Calculated properties

At the r²SCAN + a Boltzmann size-effect model level, Pd2In (Pnma) ((011) surface orientation, [100] transport direction, no grain boundaries, purely diffuse surface scattering) (remark: not checked against measurements; its bulk resistivity comes from a calculation that missed its lab check) shows a resistivity at 295 K for a film thickness of 5 nm of 51.9 uOhm cm, a resistivity at 295 K for a film thickness of 10 nm of 38.0 uOhm cm and a resistivity at 295 K for a film thickness of 20 nm of 30.3 uOhm cm. At the RPBE + a Boltzmann size-effect model level, CaAu2 (Imma) (monocrystalline, zero surface specularity, mean over crystallographic orientations) (remark: not checked against measurements; its bulk resistivity comes from a calculation that missed its lab check) shows a resistivity at 295 K for a film thickness of 5 nm of 33.8 uOhm cm, a resistivity at 295 K for a film thickness of 10 nm of 25.4 uOhm cm, a resistivity at 295 K for a film thickness of 20 nm of 20.9 uOhm cm and a resistivity at 295 K for a film thickness of 50 nm of 18.3 uOhm cm. According to PBEsol + a Boltzmann size-effect model, hexagonal Laves phase YOs2 (monocrystalline, zero surface specularity, mean over crystallographic orientations) (remark: not checked against measurements; its bulk resistivity comes from a calculation that missed its lab check; the phonons aren't converged; the lattice has imaginary phonons at 295 K in one or more functionals; the mean free path is too short for Boltzmann transport to be reliable) has a resistivity at 295 K for a film thickness of 5 nm of 84.6 uOhm cm, a resistivity at 295 K for a film thickness of 10 nm of 78.8 uOhm cm, a resistivity at 295 K for a film thickness of 20 nm of 76.1 uOhm cm and a resistivity at 295 K for a film thickness of 50 nm of 74.5 uOhm cm. At the r²SCAN + a Boltzmann size-effect model level, Ca2Pt2Cd (Immm) ((011) surface orientation, [100] transport direction, no grain boundaries, purely diffuse surface scattering) (remark: not checked against measurements; its bulk resistivity comes from a calculation that missed its lab check) shows a resistivity at 295 K for a film thickness of 5 nm of 19.2 uOhm cm, a resistivity at 295 K for a film thickness of 10 nm of 13.9 uOhm cm and a resistivity at 295 K for a film thickness of 20 nm of 11.2 uOhm cm.